When an O atom (bonded to 1 Ga and 3 Zn; 3.71 Å from the defect) at interstitial H (charge +1; as a hydroxyl; nearest metals Zn at 2.3 Å, Ga at 2.5 Å, Zn at 2.6 Å, Ga at 2.7 Å and Zn at 3.4 Å) in InGaZnO4 (amorphous) is calculated with r²SCAN (remark: not checked against measurements; a learned potential made the glass; without the cell's charged background, about 0.2 eV higher per unit of positive charge; with the core hole its sign may differ), the O 1s binding energy shift in the initial-state approximation, relative to the O mean in the pristine film is 0.47 eV and the initial-state ΔBE(O 1s) vs. the same atom without the defect is 0.12 eV.
We ran r²SCAN molecular dynamics on the O PKA in silica (low-quartz structure, supercell of 180 atoms at 0 K, struck atom bound to 2 Si and launched along [-0.78 1 -0.22 -0.16], 89° from the vector to one of them, O at forward distance 3.5 Å and lateral offset 0.8 Å) (remark: not checked against measurements) and found that its stored energy of the relaxed damage for a recoil energy of 13.1 eV is 7.59 eV and its stored energy of the relaxed damage for a recoil energy of 14.3 eV is 7.60 eV.
We ran r²SCAN on an O atom (neighbours In at 2.01 Å (which has 6 O), In at 2.08 Å (5 O), In at 2.10 Å (5 O); 2.43 Å from the defect) at interstitial H (charge -1; as H on metal; nearest metals In at 1.8 Å, In at 1.9 Å, In at 3.2 Å, In at 3.3 Å and In at 3.4 Å) in In2O3 (amorphous) (remark: not checked against measurements; a learned potential made the glass; usually not the lowest form at this charge; includes a lasting rearrangement of the glass; without the cell's charged background, about 0.2 eV higher per unit of positive charge; with the core hole its sign may differ) and found that its O 1s binding energy shift in the initial-state approximation, relative to the O mean in the pristine film is -0.60 eV and its initial-state ΔBE(O 1s) vs. the same atom without the defect is -0.89 eV.
We ran r²SCAN+rVV10 on strontium-doped wurtzite Zn0.67Mg0.33O (4.17% of cation sites) (fully relaxed, single Zn30Mg16Sr2O48 SQS) and found that its average Z*_Born(O) for directions perpendicular to c is -1.98 e and its average cc component of the Born effective charge tensor of O is -2.04 e.
When the gas-phase reaction TaF4(OH) → TaF3(OH) + F is calculated with PBE0-D3(BJ), the BDE_298 is 567.6 kJ/mol and the entropy of reaction at 298 K and 1 bar is 146 J/(mol K).
We ran harmonic transition-state theory on r²SCAN+rVV10//rev-vdW-DF2 on the transfer of one hydrogen atom from AlH(CH3)2* to the surface, leaving Al(CH3)2*, on NiAl(110) (Al/Ni-terminated, 8.5 preadsorbed CO/nm²) (A = 0.94 nm²) (remark: the same calculation in rev-vdW-DF2 missed its lab check on clean surfaces' barriers; the products may have a lower form, or attract) and found that its base-10 logarithm of the per-site reverse rate constant in s⁻¹ at 300 °C and unit coverages is 7.7.
When the gas-phase reaction Al(CH3CH(CH2)CH3)2(Me-amd) → Al(CH3CH(CH2)CH3)(Me-amd)(CH3) + CH3CHCH2 (Me-amd: N,N'-dimethylacetamidinate) is calculated with ωB97M-V//PBE0-D3(BJ) (remark: this method missed its lab check on main-group barriers), the ΔH‡(298 K), single step is 219.8 kJ/mol.
We ran ωB97X-D3(BJ) on the product complex of the gas-phase silylation Al(CH3CH(CH3)O)(CH3)2 + SiH4 → Al(SiH3)(CH3)2 + CH3CH(CH3)OH (spin-zero state) and found that its separation of the hydrogen and oxygen atoms between which the reaction forms a bond is 0.97 Å and its Mayer bond order for the hydrogen–oxygen bond established in the course of the reaction is 0.93.
We ran r²SCAN + transition-state theory with r²SCAN vibrations on W adatom on W(321) (bcc) (without surface reconstruction) (remark: this method missed its lab check; a lower path may exist) and found that its log10 of the defect diffusion coefficient in cm²/s at 300 °C perpendicular to [-111] is -21.9, its log10 δD_s (cm³/s) at 100 °C, ⊥ [-111] is -51.2, its log10 δD_s (cm³/s) at 300 °C, ⊥ [-111] is -36.4 and its log10 δD_s (cm³/s) at 400 °C, ⊥ [-111] is -32.3.
When gaseous cyclo[CH2CH2CH2CH2CH2CH2CHCH] (10 Pa in 100 Pa N2) is calculated with unimolecular rate theory on ωB97M-V//PBE0-D3(BJ) (remark: this method missed its lab check on main-group rates; faster routes may be missing), the log10(k_tot/s⁻¹) for one-step unimolecular decomposition at 100 °C is -26.5, the log10(k_tot/s⁻¹) for one-step unimolecular decomposition at 200 °C is -18.2, the log10(k_tot/s⁻¹) for one-step unimolecular decomposition at 300 °C is -12.7, the log10(k_tot/s⁻¹) for one-step unimolecular decomposition at 400 °C is -8.9 and the temperature at which the total single-step unimolecular decomposition rate constant reaches 0.01 s⁻¹ is 680 °C.
We ran r²SCAN + defect scattering theory on off-center substitutional H at the Mo site in Mo3Al (space group Pm-3n) (remark: not checked against measurements) and found that its residual resistivity per atomic percent in the dilute limit is 45.6 μΩ cm per at.%.
When gaseous GaMe2(NSi2H6) (name: (disilylamido)dimethylgallium) is calculated with ωB97M-V//ωB97X-D3(BJ), the cation relaxation energy (E_relaxed − E_neutral geometry) is -0.74 eV.
When PH3 on the rutile SnO2(110) facet, hydroxylated with 4.7 terminal and 4.7 bridging OH per nm² (adsorbed without dissociation, 0.78/nm²) is calculated with RPBE-D3//r²SCAN+rVV10 (remark: not checked against measurements; depends on the slab's thickness), the adsorption energy, negative when adsorption is favourable is -0.26 eV.
When a silver-for-silicon substitution in 4H-silicon carbide (space group P63mc) (Wyckoff 2b site with 4 C neighbours, mean distance 1.89 Å, under the most favourable growth conditions, Δμ_Ag = 0 eV and Δμ_Si = -0.59 eV relative to the elemental phases) is calculated with r²SCAN with HSE06 band edges (remark: not converged with the cell's size; not checked against measurements), the formation energy in the 0 charge state with the Fermi level at the valence band maximum is 6.19 eV, the formation energy in the -1 charge state with the Fermi level at the valence band maximum is 7.88 eV, the formation energy in the -2 charge state with the Fermi level at the valence band maximum is 10.12 eV and the formation energy with the Fermi level at midgap is 6.19 eV.
We ran HSE on an aluminum–vacancy defect pair (Al_{Si}–V_{N}) in sinoite (disilicon dinitride oxide) (charge +1, spin 1/2, about C1 symmetry, nucleus: Si with 1 O at 1.59 Å and 2 N at 1.69 to 1.70 Å, with the most spin) (remark: this charge is never the stable one; not fully relaxed; the isotropic part lacks core polarization) and found that its ²⁹Si A-tensor principal component of least magnitude is -207 MHz, its intermediate-magnitude principal value of the ²⁹Si hyperfine tensor is -208 MHz and its largest-magnitude principal value of the ²⁹Si hyperfine tensor is -292 MHz.
We ran transition-state theory on optB88-vdW//r²SCAN+rVV10 on the reaction HfCl4 → HfCl3* + Cl* on bare Ru(0001) (1.01 nm² cell, gas at 10 Pa) (remark: r2SCAN+rVV10 missed its lab check on sticking probabilities; the product can fall back, so it assumes a further step that takes 1 s; the saddle may be that of another motion) and found that its log10(net TOF / s⁻¹) at 150 °C, without competing reactions is -0.5, its log10(net TOF / s⁻¹) at 250 °C, without competing reactions is -0.4, its log10(net TOF / s⁻¹) at 350 °C, without competing reactions is -0.3 and its log10(net TOF / s⁻¹) at 450 °C, without competing reactions is -0.3.